Pb on SiGe(110); r2SCAN meta-GGA; γ_int 0.73 J m⁻²
HfN(110) (rock salt type)/Ru(0001) interface; r2SCAN+rVV10; ideal work of separation 4.17 J m⁻²; work of adhesion (capped at twice the metal surface energy) 4.17 J m⁻²; Young–Dupré contact angle 73 degrees; interfacial distance 2.13 Å
V2C(010) (Pbcn) on top of B(10-11) (R-3m); r2SCAN+rVV10 with HSE06 band edges (remark: this method failed a lab check: a barrier's change between two metals on one substrate); barrier height ΦBn 1.44 eV; barrier height ΦBp 0.61 eV
F-43m CdSe(110) on Fm-3m KI(110); r2SCAN+rVV10 with HSE06 band edges; valence band offset Ev(CdSe) − Ev(KI) 0.55 eV; conduction band offset Ec(CdSe) − Ec(KI) -2.77 eV